Simulation summary

| formula | space group | case | method | remark | result |
|---|---|---|---|---|---|
| AlN (aluminum nitride) | - | boron–vacancy defect pair (BAl–VN), charge -1, C1 symmetry, local vibrational mode: the only one, mostly of atoms other than the defect's B, in a phonon gap | r2SCAN | its lab check passed, but had no case like this | ¹¹B→¹⁰B isotope shift of the harmonic frequency for the defect's B atom 3.0 1/cm |
| 4H-silicon carbide | P63mc | boron–magnesium defect pair (BSi–MgSi), 4H polytype, charge -1, C1 symmetry, local vibrational mode: the 3rd highest of 3, mostly of atoms other than the defect's B, in a phonon gap | r2SCAN | its lab check passed, but had no case like this; the ground state's spin is unsure | ¹¹B→¹⁰B isotope shift of the harmonic frequency for the defect's B atom 2.3 1/cm; ¹²C→¹³C isotope shift of the harmonic frequency for one C atom 1.67 Å from the defect's B -8.3 1/cm |
| theta-alumina | - | magnesium–nitrogen defect pair (MgAl–NO), charge +1, at a 3-fold site of O, C1 symmetry, local vibrational mode: the only one, mainly a stretch of O-N | r2SCAN | its lab check passed, but had no case like this | harmonic ¹⁴N → ¹⁵N isotope shift for the defect N atom -18.6 1/cm; Δω_harm (¹⁶O → ¹⁸O at an O site 1.40 Å from the defect N) -23.4 1/cm |
| wurtzite GaN | P63mc | Mg on Ga's site next to Mn on Ga's site, charge -1, Cs symmetry, local vibrational mode: the highest of 4, mainly a stretch of N-Mg, in a phonon gap | r2SCAN | its lab check passed, but had no case like this | Δω_harm (²⁴Mg → ²⁶Mg at the defect Mg) -2.2 1/cm |
| cubic yttrium oxide | Ia-3 | nitrogen–silicon defect pair (NO–SiY), charge +3, C1 symmetry, local vibrational mode: the highest of 5, mainly a stretch of O-N | r2SCAN | its lab check passed, but had no case like this | harmonic ¹⁴N → ¹⁵N isotope shift for the defect N atom -16.9 1/cm; Δω_harm (¹⁶O → ¹⁸O at an O site 1.40 Å from the defect N) -25.1 1/cm |
| HfO2 | Pca21 | C on O's site next to Si on Hf's site, charge +4, at a 4-fold site of O, C1 symmetry, local vibrational mode: the highest of 5, mainly a stretch of O-C | r2SCAN | its lab check passed, but had no case like this | harmonic vibrational frequency shift on substituting ¹³C for the defect's ¹²C -35.9 1/cm; ²⁸Si→³⁰Si isotope shift of the harmonic frequency for the defect's Si atom -1.0 1/cm; Δω_harm (¹⁶O → ¹⁸O at an O site 1.28 Å from the defect C) -21.8 1/cm |
| GaAs (gallium arsenide) | - | boron–hydrogen defect pair (B_Ga–H_i), charge -1, C3v symmetry, local vibrational mode: the 2nd highest of 4, a bend or wag of H across its bond to B, 2-fold degenerate | r2SCAN | - | H→D isotope shift of the defect's harmonic vibrational frequency -280.9 1/cm; harmonic isotopic frequency ratio ω_H/ω_D (D substituted for the H atom of the defect) 1.394 |
| bixbyite In2O3 | Ia-3 | N on O's site next to Zn on In's site, charge +4, C1 symmetry, local vibrational mode: the highest of 4 found about its light atoms | r2SCAN | its lab check passed, but had no case like this; the defect has a further local mode, which wasn't calculated | harmonic ¹⁴N → ¹⁵N isotope shift for the defect N atom -23.8 1/cm; Δω_harm (¹⁶O → ¹⁸O at an O site 1.25 Å from the defect N) -23.1 1/cm |
| zinc-blende InP | F-43m | C on P's site next to O on P's site, charge 0, Cs symmetry, local vibrational mode: the 5th highest of 6 | r2SCAN | the structure may be metastable in r2SCAN | isotopic shift in harmonic frequency when the defect's ¹⁶O is replaced by ¹⁸O -19.6 1/cm |
| MgO | Fm-3m | Al on Mg's site next to B on Mg's site, charge +1, Cs symmetry, local vibrational mode: the 2nd highest of 3 | r2SCAN | its lab check passed, but had no case like this | ¹¹B→¹⁰B isotope shift of the harmonic frequency for the defect's B atom 22.0 1/cm |
| alpha-quartz germanium dioxide | P3121 | hafnium–phosphorus defect pair (HfGe–PGe), charge +1, C1 symmetry, local vibrational mode: the highest of 9, mainly a stretch of O-P | r2SCAN | its lab check passed, but had no case like this | Δω_harm (¹⁶O → ¹⁸O at an O site 1.52 Å from the defect P) -18.2 1/cm |
| ordered Hf0.5Zr0.5O2 | Pc | carbon–tungsten defect pair (CO–WHf), polar orthorhombic phase, Hf and Zr in alternate (001) planes, charge -2, at a 4-fold site of O, C1 symmetry, local vibrational mode: the only one, mainly a stretch of W-C | r2SCAN | its lab check passed, but had no case like this | harmonic vibrational frequency shift on substituting ¹³C for the defect's ¹²C -32.8 1/cm |